First-principles data

| formula | symmetry | theory | HSE06 direct–fundamental gap difference including SOC [eV] | spin–orbit lowering of the HSE06 gap Eg [eV] |
|---|---|---|---|---|
| TlLaSiS4 | #11 | HSE06 with spin-orbit coupling | 0.04 | 0.06 |
| RbBiP2S6 | #4 | HSE06 with spin-orbit coupling | 0.12 | 0.78 |
| CsMg2Zn2P3 | #123 | HSE06 with spin-orbit coupling | 0.02 | 0.00 |
| Tl3TaS4 | #217 | HSE06 with spin-orbit coupling | 0.19 | 0.53 |